Simulation summary

Task: estimate the r2SCAN and r2SCAN+rVV10 result for Mg2Sn2AsP3 in C2, monoclinic (remark: signs depend on the cell's orientation).
Answer: electrooptic constant r63 -1.87 pm/V and electrooptic constant r22 -0.31 pm/V

Q: What does r2SCAN meta-GGA give for Rb2TiSi6O15 in Cc (remark: signs depend on the cell's orientation)?
A: The electrooptic constant r42 is 0.22 pm/V, the electrooptic constant r33 is 0.19 pm/V, the electrooptic constant r13 is 0.16 pm/V and the electrooptic constant r53 is -0.05 pm/V.

Q: What does r2SCAN meta-GGA give for Ba3SrZn2W2O12 in R3m (remark: signs depend on the cell's orientation)?
A: The electrooptic constant r22 is 0.60 pm/V, the electrooptic constant r33 is -0.55 pm/V, the electrooptic constant r51 is 0.53 pm/V and the electrooptic constant r13 is 0.34 pm/V.

Task: estimate the r2SCAN meta-GGA result for RbBi(SCN)4 in P2_12_12, orthorhombic (remark: signs depend on the cell's orientation).
Answer: electrooptic constant r63 -8.59 pm/V, electrooptic constant r52 -7.81 pm/V and electrooptic constant r41 -3.30 pm/V